Calculations on the (10-10) surface plane of trigonal Fe7Co2 [P-3m1] with r2SCAN yield an E_surf of 2.8 J m⁻².